Simulation summary

Compound & Space group & Case & Method & Remark & Average outward breathing displacement of the defect's nearest neighbours [angstrom] & Largest displacement of a host atom [angstrom] \\
\hline
SnPt3Se8 & C2/m & neutral Se vacancy (site 3 of 4), 24-atom cell & r²SCAN+rVV10 & - & 0.076 & 0.116 \\
FeMo$_3$V$_4$ & P4/mmm & neutral vacancy on the Mo sublattice (v$_{Mo}$) (8-fold site), calculated in a cell of 32 atoms & DFT (PBEsol) & - & -0.011 & 0.021 \\
Ga$_3$Zr$_{10}$Sb$_3$ & P-62m & neutral vacancy on the Zr sublattice (VZr) (8-fold site), calculated in a cell of 32 atoms & DFT (r2SCAN) & - & -0.064 & 0.178 \\
GaInS$_2$ & P6$_3$mc & neutral vacancy on the Ga sublattice (VGa), calculated in a cell of 32 atoms & r²SCAN+D3(BJ) & - & -0.528 & 1.167 \\
Mo3MnGa2C2 & P3m1 & neutral Mo vacancy (site 1 of 3), 32-atom cell & DFT (r2SCAN) & - & -0.020 & 0.100 \\
SnAg$_2$Pd$_9$ & P4/mmm & neutral antisite Sn on the Ag sublattice (SnAg), calculated in a cell of 24 atoms & DFT (r2SCAN) & - & -0.005 & 0.033 \\
NiCo$_2$TiSi$_2$ & P2$_1$/m & neutral vacancy on the Ni sublattice (VNi), calculated in a cell of 24 atoms & DFT (r2SCAN) & - & -0.088 & 0.154 \\
CoRh$_2$Ru & P4/mmm & neutral antisite Rh on the Ru sublattice (RhRu), calculated in a cell of 32 atoms & DFT (r2SCAN) & - & 0.012 & 0.016 \\
Ru$_3$Ta$_2$ & I4/mmm & neutral vacancy on the Ru sublattice (VRu) (next to 6 Ru and 8 Ta), calculated in a cell of 25 atoms & DFT (r2SCAN) & - & -0.033 & 0.073 \\
ZnIr$_4$Nb$_5$ & P4/mmm & neutral vacancy on the Ir sublattice (VIr) (site 2 of 2), calculated in a cell of 40 atoms & DFT (r2SCAN) & - & -0.014 & 0.076 \\
Ni$_3$RhGe$_4$ & Pm & neutral vacancy on the Ni sublattice (VNi) (site 1 of 3), calculated in a cell of 32 atoms & DFT (r2SCAN) & - & -0.028 & 0.118 \\
Al2O3 & Cm & neutral O vacancy (3-fold site), 30-atom cell & DFT (r2SCAN) & - & -0.108 & 0.115 \\
Mg4Pd3 & R-3 & neutral Pd-on-Mg antisite (next to 7 Mg and 7 Pd), 28-atom cell & DFT (r2SCAN) & - & -0.013 & 0.168 \\
InBi$_2$Se$_4$Cl & C2/m & neutral vacancy on the Se sublattice (VSe) (next to 1 Bi and 2 In), calculated in a cell of 24 atoms & DFT (PBEsol) & - & 0.439 & 0.455 \\
Sn$_3$Mg$_4$Ba$_2$Sb & P-4m2 & neutral vacancy on the Sb sublattice (VSb), calculated in a cell of 40 atoms & DFT (r2SCAN) & - & -0.089 & 0.089 \\
Al$_5$InP$_3$As$_3$ & P3m1 & neutral vacancy on the P sublattice (VP) (site 2 of 3), calculated in a cell of 36 atoms & DFT (r2SCAN) & - & 0.197 & 0.207 \\
RhIr$_3$Y$_2$ & R-3m & neutral antisite Y on the Rh sublattice (YRh), calculated in a cell of 24 atoms & DFT (r2SCAN) & - & 0.058 & 0.108 \\
Zr$_{12}$HfMg$_3$ & P4/mmm & neutral vacancy on the Zr sublattice (VZr) (site 2 of 5), calculated in a cell of 32 atoms & DFT (r2SCAN) & - & -0.041 & 0.145 \\
Sn$_3$Pd$_4$Sr$_2$As & P-4m2 & neutral vacancy on the Sn sublattice (VSn) (5-fold site), calculated in a cell of 30 atoms & DFT (r2SCAN) & - & -0.179 & 0.349 \\
ZnPt$_2$IrSc$_4$ & R-3m & neutral antisite Pt on the Ir sublattice (PtIr), calculated in a cell of 32 atoms & DFT (r2SCAN) & - & 0.019 & 0.024 \\
Ru$_5$V$_4$Zr & P4/mmm & neutral vacancy on the Zr sublattice (v$_{Zr}$), calculated in a cell of 40 atoms & DFT (r2SCAN) & - & -0.031 & 0.073 \\
VTi$_3$O$_6$ & Pm & neutral vacancy on the Ti sublattice (v$_{Ti}$) (site 2 of 3), calculated in a cell of 30 atoms & DFT (PBEsol) & doubtful & 0.059 & 0.331 \\
Ge4SeTe3 & Cm & neutral Te vacancy (site 1 of 3), 32-atom cell & DFT (PBEsol) & - & -0.261 & 0.704 \\
In4Ga4SeTe7 & Pm & neutral Se-on-Ga antisite (site 3 of 4), 32-atom cell & r²SCAN+D3(BJ) & - & 0.225 & 0.638 \\
Al$_4$Ga$_2$As$_3$Sb$_3$ & P3m1 & neutral antisite Ga on the As sublattice (GaAs) (next to 1 Al and 3 Ga), calculated in a cell of 48 atoms & DFT (r2SCAN) & - & 0.011 & 0.075 \\
AlMo$_6$Ti & C2/m & neutral vacancy on the Mo sublattice (VMo) (next to 2 Al, 4 Mo and 2 Ti), calculated in a cell of 24 atoms & DFT (r2SCAN) & - & -0.061 & 0.106 \\
Ti$_2$Si$_3$ & P6$_3$/mmc & neutral vacancy on the Ti sublattice (VTi), calculated in a cell of 40 atoms & DFT (r2SCAN) & - & -0.116 & 0.195 \\
In$_4$AgSbSe$_8$ & R3m & neutral antisite Sb on the In sublattice (SbIn) (4-fold site), calculated in a cell of 28 atoms & DFT (r2SCAN) & - & 0.112 & 0.302 \\
MnScF$_5$ & C2/c & neutral vacancy on the F sublattice (VF) (site 1 of 3), calculated in a cell of 28 atoms & DFT (r2SCAN) & - & -0.071 & 0.234 \\
SnIrU & P-62m & neutral vacancy on the U sublattice (VU), calculated in a cell of 27 atoms & DFT (PBEsol) & - & -0.013 & 0.293 \\
ZnTi$_{10}$Sb$_5$ & C2 & neutral vacancy on the Ti sublattice (VTi) (15-fold site), calculated in a cell of 32 atoms & DFT (r2SCAN) & - & 0.013 & 0.110 \\
YSc2Ga3N6 & C2/m & neutral Ga vacancy (site 1 of 2), 36-atom cell & DFT (r2SCAN) & - & 0.147 & 0.237 \\